Simulation summary

| Crystal | Case | Theory | Remark | Result |
|---|---|---|---|---|
| monoclinic ZrO₂ | substitutional Ag on the Zr site (Ag_{Zr}), charge -3, atom: Zr with 7 O at 1.93 to 2.33 Å, 3.9 Å from the defect | HSE06 ΔSCF on r2SCAN geometries | such values missed their lab check, which had only other elements | Zr 3d BE shift vs. pristine crystal -0.87 eV |
| o-Hf₀.₅Zr₀.₅O₂(100) on a-SiO₂ | Zr atom (bonded to 6 O at 2.07 to 2.33 Å; 2.1 Å from the defect's centre; 4.0 Å into the orthorhombic Hf0.5Zr0.5O2 from the interface) at an O vacancy (charge 0; 4.5 Å into the orthorhombic Hf0.5Zr0.5O2 from the interface) in a stack | PBEsol ΔSCF on HSE06 geometries | atoms' shifts narrowly missed their lab check; one small model of the interface; the alloy is an ordered stand-in | ΔEB(Zr 3d) relative to the same atom in the defect-free system -0.87 eV; Zr 3d chemical shift due to initial-state effects, relative to the same atom in the defect-free system -0.24 eV; Zr 3d chemical shift due to final-state effects, relative to the same atom in the defect-free system -0.63 eV |
| amorphous ZrO2 on amorphous Al2O3 | Zr atom (bonded to 5 O at 1.92 to 2.28 Å; 1.8 Å from the defect's centre; 4.5 Å into the amorphous ZrO2 from the interface) at an O vacancy (charge 0; 5.7 Å into the amorphous ZrO2 from the interface) in a stack | r2SCAN ΔSCF on HSE06 geometries | atoms' shifts narrowly missed their lab check; one small model of the interface; includes a wider rearrangement of the stack | ΔEB(Zr 3d) relative to the same atom in the defect-free system -1.00 eV |
| amorphous ZrO₂ film on amorphous SiO₂ | Zr atom (bonded to 5 O at 1.94 to 2.24 Å and 1 Si at 2.88 Å; 2.0 Å from the defect's centre; 1.3 Å into the amorphous ZrO2 from the interface) at an O vacancy (charge 0; 0.3 Å into the amorphous ZrO2 from the interface) in a stack | r2SCAN ΔSCF on HSE06 geometries | atoms' shifts narrowly missed their lab check; one small model of the interface | core-level shift (CLS) of Zr 3d from its mean binding energy inside the pristine (defect-free) amorphous ZrO₂ -0.48 eV |